{"compound": "rubidium cadmium chloride", "space_group": "P6_3/mmc", "system": "(10-10)-plane biaxial strain: +1.5%, cell clamped out of plane", "method": "r2SCAN meta-GGA", "elastic strain energy [meV atom⁻¹]": 1.630, "average in-plane stress (tensile positive) [GPa]": 0.574}
{"compound": "cadmium tin arsenide", "space_group": "P-4m2", "system": "(001) biaxial strain, ε = -1.2%", "method": "mBEEF", "elastic strain energy [meV atom⁻¹]": 1.690, "average in-plane stress (tensile positive) [GPa]": -0.960}
{"compound": "alpha-PbO2-type germanium dioxide", "system": "(001) biaxial strain, ε = +1.5%", "method": "rigid-ion Morse (force field)", "elastic strain energy [meV atom⁻¹]": 5.528, "average in-plane stress (tensile positive) [GPa]": 6.062}
{"compound": "LiBeAs", "space_group": "P4/nmm", "system": "(100)-plane biaxial strain: +3%, cell clamped out of plane", "method": "DFT (PBEsol)", "elastic strain energy [meV atom⁻¹]": 10.75, "average in-plane stress (tensile positive) [GPa]": 3.876}
{"compound": "MnFe2Ni", "space_group": "I4/mmm", "system": "+2% biaxial strain in the (001) plane", "method": "MEAM (force field)", "elastic strain energy [meV atom⁻¹]": 3.041, "average in-plane stress (tensile positive) [GPa]": 1.786}
{"compound": "rocksalt calcium oxide", "space_group": "Fm-3m", "system": "(110) biaxial strain, ε = +1%", "method": "DFT (PBEsol)", "elastic strain energy [meV atom⁻¹]": 1.843, "average in-plane stress (tensile positive) [GPa]": 2.406}
{"compound": "CsRbAu2Te2Se4", "space_group": "C2", "system": "under uniaxial strain of +0.5% in the [100] direction", "method": "DFT (PBEsol)", "elastic strain energy [meV atom⁻¹]": 0.058, "uniaxial tensile stress (negative in compression) [GPa]": 0.120}
{"compound": "FePd2Cu", "space_group": "P4/mmm", "system": "under uniaxial strain of +0.75% in the [001] direction", "method": "MACE-MPA-0 (machine-learned potential)", "elastic strain energy [meV atom⁻¹]": 0.203, "uniaxial tensile stress (negative in compression) [GPa]": 0.625}
{"compound": "BSiPN4", "space_group": "R3", "system": "(10-10) biaxial strain, ε = +3%", "method": "optPBE-vdW", "elastic strain energy [meV atom⁻¹]": 28.55, "average in-plane stress (tensile positive) [GPa]": 12.46}
{"compound": "Mg2STe", "space_group": "R3m", "system": "+3% biaxial strain in the (0001) plane", "method": "DFT (PBEsol)", "elastic strain energy [meV atom⁻¹]": 11.44, "average in-plane stress (tensile positive) [GPa]": 2.164}
{"compound": "In5SnSb3Te", "space_group": "P1", "system": "under uniaxial strain of -1.2% in the [010] direction", "method": "DFT (PBEsol)", "elastic strain energy [meV atom⁻¹]": 0.703, "uniaxial tensile stress (negative in compression) [GPa]": -0.528}
{"compound": "FeCo4Mn", "space_group": "P6/mmm", "system": "+2.4% uniaxial strain along [0001], other dimensions held", "method": "MEAM (force field)", "elastic strain energy [meV atom⁻¹]": 6.149, "uniaxial tensile stress (negative in compression) [GPa]": 6.978}
{"compound": "Al8P4As3Sb", "space_group": "P3m1", "system": "under uniaxial strain of -1.5% in the [11-20] direction", "method": "r2SCAN+SOC", "elastic strain energy [meV atom⁻¹]": 1.975, "uniaxial tensile stress (negative in compression) [GPa]": -1.894}
{"compound": "MgGeP2O8", "space_group": "C2/m", "system": "under uniaxial strain of -1% in the [001] direction", "method": "r2SCAN+D3(BJ)", "elastic strain energy [meV atom⁻¹]": 0.415, "uniaxial tensile stress (negative in compression) [GPa]": -1.307}
{"compound": "Sr2IrCd", "space_group": "Cm", "system": "(001) biaxial strain, ε = +0.75%", "method": "MACE-MPA-0 (machine-learned potential)", "elastic strain energy [meV atom⁻¹]": 1.088, "average in-plane stress (tensile positive) [GPa]": 0.631}
{"compound": "cubic spinel zinc gallate", "system": "uniaxially strained by -1.5% along [111], zero transverse strain", "method": "GFN1-xTB (tight binding)", "elastic strain energy [meV atom⁻¹]": 1.323, "uniaxial tensile stress (negative in compression) [GPa]": -2.458}